Formula; Functional; Remark; Result
amorphous Sc0.8Mg0.2O1.4/4H-SiC; r2SCAN with hybrid band edges; "a learned potential made the glass; this method failed a lab check: barrier for electrons"; conduction-band offset (insulator minus the semiconductor) 0.642 eV
PtCoO2(0001)/Ca2Sn(100) interface; r2SCAN+rVV10 with HSE06 band edges; this method failed a lab check: a barrier's change between two metals on one substrate; "n-type Schottky barrier 0.00378 eV; p-type Schottky barrier 0.376 eV"
TaB2(10-12)/Cu2ZnSiS4(110) interface, coincidence cell 2; r2SCAN+rVV10 with HSE06 band edges; this method failed a lab check: a barrier's change between two metals on one substrate; "n-type Schottky barrier 1.09 eV; p-type Schottky barrier 1.61 eV"
Zr/InP(001) metal-semiconductor junction; r2SCAN with HSE06 band edges; "this method failed a lab check: a barrier's change between two contacts on one III–V crystal; this method failed a lab check: a barrier's change between two nitrides or other such compounds on Si or Ge"; "n-type Schottky barrier 0.317 eV; p-type Schottky barrier 1.02 eV"
TiTe2(0001)/hexagonal CdS(11-20) interface; r2SCAN+rVV10 with HSE06 band edges; this method failed a lab check: a barrier's change between two metals on one substrate; "n-type Schottky barrier 0.807 eV; p-type Schottky barrier 1.38 eV"
Pmmn Ag3Sn(001) on P42/mnm ZnSb2O6(100); r2SCAN+rVV10 with HSE06 band edges; this method failed a lab check: a barrier's change between two metals on one substrate; "n-type Schottky barrier -0.268 eV; p-type Schottky barrier 3.08 eV"
Mg(0001)/B6O(0001) interface; r2SCAN+rVV10 with HSE06 band edges; this method failed a lab check: a barrier's change between two metals on one substrate; "n-type Schottky barrier 0.0290 eV; p-type Schottky barrier 2.77 eV"
Zr(0001)/c-BN(111)B interface, coincidence cell 2; r2SCAN+rVV10 with HSE06 band edges; this method failed a lab check: a barrier's change between two metals on one substrate; "n-type Schottky barrier 3.33 eV; p-type Schottky barrier 2.46 eV"